ensemble Monte Carlo (on r²SCAN's valleys corrected by HSE06) run on CuZn2AlS4 (space group I-42m) finished: average electron transit velocity for the first 50 nm traveled in a 100 kV/cm field = 1.98 10⁷ cm/s, electron drift velocity at 100 kV/cm = 1.61 10⁷ cm/s
r²SCAN+rVV10 run on NiAs-type MgSe (space group P63/mmc) finished: r2SCAN-BTE phonon thermal conductivity at 300 K, maximised over all directions = 6.78 W/m·K
r²SCAN+rVV10 run on BaCa2P2 (space group P-3m1) finished: r2SCAN-BTE phonon thermal conductivity at 300 K, maximised over all directions = 4.55 W/m·K
HSE run on Nd₃GaO₆ (space group Cmc2₁, #36) finished: κ_L along the highest-κ_L direction (BTE, HSE06, 300 K) = 5.04 W/m·K
r²SCAN run on Zr₂NbSi₂ (space group P4/mbm, #127), (301) face finished: surface energy γ = 2.38 J/m^2
r²SCAN run on Fe₅Ni₂ (space group I4/mmm, #139), (110) face finished: surface energy γ = 2.36 J/m^2
GGA-PBEsol run on GeS₂ (space group I4̄2d, #122), temperature: 300 finished: c-axis lattice thermal conductivity at 300 K (BTE, PBEsol) = 5.98 W/m·K
r²SCAN+rVV10 run on Bi₂ScS₄Cl (space group C2/m, #12) finished: volume = 22.9 Å^3/atom
r²SCAN run on CuIn5S8 (space group F-43m) finished: high-frequency dielectric constant = 7.49, lowest optical phonon frequency = 52 1/cm, highest zone-centre vibrational frequency including the LO shift = 362 1/cm, highest principal index of refraction = 2.74, mean Born effective charge Z* of indium = 3.42 e
r²SCAN run on Au₃Cd₅ (space group I4/mcm, #140) finished: magnetic moment = 0.00 μB/atom
phonons alone in r²SCAN, at 300 K run on Ho₃N₂Se (space group P6₃/mmc, #194) finished: electron MFP at 300 K from r²SCAN = 10.3 nm
r²SCAN run on Er₂Ni₂Cd (space group P4/mbm, #127) finished: superconducting gap variation over the Fermi surface (r2SCAN) = 38 %, r2SCAN superconducting coherence length in the clean limit = 352 nm, r2SCAN London penetration depth λ_L in the clean limit = 64 nm, electron–phonon coupling constant times mean square phonon energy in r2SCAN = 88 meV², logarithmic average phonon frequency ω_log in r2SCAN = 11.4 meV
r²SCAN+rVV10, from the optical spectrum run on Sc2SnO2 (space group I4/mmm) finished: intraband plasma energy ħω_p = 5.43 eV
r²SCAN+rVV10 run on Sc₄SiTe₃ (space group P6₃/mmc, #194) finished: magnetic moment = 0.00 μB/atom
r²SCAN run on CoSb₃ skutterudite finished: rigidity modulus = 66 GPa, E = 160 GPa [observed: shear modulus 61 GPa (skutterudite, 298 K, 99% dense), Young's modulus 148 GPa (skutterudite, 298 K, 99% dense)]
AMSET without the carriers' screening of phonons (r²SCAN's bands fitted to HSE06's, with spin-orbit coupling) run on W₃TeO₁₂ (space group P1, #1) finished: electron mobility at 900 K (AMSET) = 6 cm² V⁻¹ s⁻¹, n-type PF_max at 900 K calculated with AMSET = 3.4 μW/(cm K²), Seebeck coefficient calculated with AMSET at 900 K and an electron concentration of 10¹⁹ cm⁻³ = -363 μV/K, peak n-type ZT at 900 K with an assumed lattice thermal conductivity = 0.22, electron drift mobility along the second-best axis at T = 900 K from AMSET = 6 cm² V⁻¹ s⁻¹, Fröhlich scattering rate for electrons in the pristine material at 900 K = 407.2 per ps